We ran scalar-relativistic PBE0 on a single gas-phase pair of neutral Cr and W atoms (classical trajectories on the repulsive branch of the lowest potential curve found, at the stated c.m. energy) (remark: not checked against measurements) and found that its transport cross-section σ_tr at E = 100 eV is 3.79 Å², its transport cross-section σ_tr at E = 300 eV is 2.55 Å², its transport cross-section σ_tr at E = 1000 eV is 1.50 Å² and its transport cross-section σ_tr at E = 3000 eV is 0.826 Å². We ran scalar-relativistic ωB97M-V on a single gas-phase pair of neutral Mg and Si atoms (classical trajectories on the repulsive branch of the lowest potential curve found, at the stated c.m. energy) (remark: not checked against measurements) and found that its transport cross-section σ_tr at E = 100 eV is 2.55 Å², its transport cross-section σ_tr at E = 300 eV is 1.38 Å², its transport cross-section σ_tr at E = 1000 eV is 0.604 Å² and its transport cross-section σ_tr at E = 3000 eV is 0.238 Å². We ran scalar-relativistic LDA on a single gas-phase pair of neutral Cl and Cd atoms (classical trajectories on the repulsive branch of the lowest potential curve found, at the stated c.m. energy) (remark: not checked against measurements) and found that its transport cross-section σ_tr at E = 100 eV is 3.97 Å², its transport cross-section σ_tr at E = 300 eV is 2.42 Å² and its transport cross-section σ_tr at E = 1000 eV is 1.30 Å². We ran scalar-relativistic Hartree-Fock on a single gas-phase pair of neutral Cl and Ba atoms (classical trajectories on the repulsive branch of the lowest potential curve found, at the stated c.m. energy) (remark: not checked against measurements) and found that its transport cross-section σ_tr at E = 100 eV is 5.08 Å², its transport cross-section σ_tr at E = 300 eV is 2.96 Å², its transport cross-section σ_tr at E = 1000 eV is 1.42 Å² and its transport cross-section σ_tr at E = 3000 eV is 0.684 Å². When a single gas-phase pair of neutral Rb and Pt atoms (classical trajectories on the repulsive branch of the lowest potential curve found, at the stated c.m. energy) is calculated with scalar-relativistic CCSD(T) (remark: not checked against measurements), the transport cross-section σ_tr at E = 100 eV is 5.00 Å², the transport cross-section σ_tr at E = 300 eV is 3.30 Å², the transport cross-section σ_tr at E = 1000 eV is 1.91 Å² and the transport cross-section σ_tr at E = 3000 eV is 1.05 Å². We ran scalar-relativistic MP2 on an isolated pair of neutral Na and Hf atoms (lowest electronic state found, classical scattering by the repulsive part of the potential, by centre-of-mass energy) (remark: not checked against measurements; less sure, as one determinant describes the pair poorly) and found that its transport cross-section σ_tr at E = 100 eV is 3.57 Å², its transport cross-section σ_tr at E = 300 eV is 2.05 Å², its transport cross-section σ_tr at E = 1000 eV is 1.07 Å² and its transport cross-section σ_tr at E = 3000 eV is 0.534 Å². We ran scalar-relativistic r2SCAN on a single gas-phase pair of neutral Lu and Tl atoms (classical trajectories on the repulsive branch of the lowest potential curve found, at the stated c.m. energy) (remark: not checked against measurements) and found that its transport cross-section σ_tr at E = 100 eV is 5.78 Å², its transport cross-section σ_tr at E = 300 eV is 3.75 Å², its transport cross-section σ_tr at E = 1000 eV is 2.22 Å² and its transport cross-section σ_tr at E = 3000 eV is 1.30 Å². When an isolated pair of neutral S and Cu atoms (lowest electronic state found, classical scattering by the repulsive part of the potential, by centre-of-mass energy) is calculated with scalar-relativistic MP2 (remark: not checked against measurements), the transport cross-section σ_tr at E = 100 eV is 2.92 Å², the transport cross-section σ_tr at E = 300 eV is 1.77 Å² and the transport cross-section σ_tr at E = 1000 eV is 0.940 Å². When a single gas-phase pair of neutral Ne and Kr atoms (classical trajectories on the repulsive branch of the lowest potential curve found, at the stated c.m. energy) is calculated with scalar-relativistic ωB97M-V (remark: the same calculation in r2SCAN missed its lab check on noble gases' repulsion below 80 eV), the transport cross-section σ_tr at E = 100 eV is 3.06 Å², the transport cross-section σ_tr at E = 300 eV is 1.75 Å², the transport cross-section σ_tr at E = 1000 eV is 0.852 Å² and the transport cross-section σ_tr at E = 3000 eV is 0.382 Å². When an isolated pair of neutral H and Nb atoms (lowest electronic state found, classical scattering by the repulsive part of the potential, by centre-of-mass energy) is calculated with scalar-relativistic MP2 (remark: not checked against measurements), the transport cross-section σ_tr at E = 100 eV is 1.10 Å², the transport cross-section σ_tr at E = 300 eV is 0.507 Å², the transport cross-section σ_tr at E = 1000 eV is 0.168 Å² and the transport cross-section σ_tr at E = 3000 eV is 0.0531 Å². We ran scalar-relativistic LDA on a single gas-phase pair of neutral Ti and Cd atoms (classical trajectories on the repulsive branch of the lowest potential curve found, at the stated c.m. energy) (remark: not checked against measurements) and found that its transport cross-section σ_tr at E = 100 eV is 4.22 Å², its transport cross-section σ_tr at E = 300 eV is 2.56 Å², its transport cross-section σ_tr at E = 1000 eV is 1.39 Å² and its transport cross-section σ_tr at E = 3000 eV is 0.715 Å². When a single gas-phase pair of neutral Cr and I atoms (classical trajectories on the repulsive branch of the lowest potential curve found, at the stated c.m. energy) is calculated with scalar-relativistic MP2 (remark: not checked against measurements), the transport cross-section σ_tr at E = 100 eV is 4.69 Å², the transport cross-section σ_tr at E = 300 eV is 2.89 Å² and the transport cross-section σ_tr at E = 1000 eV is 1.50 Å².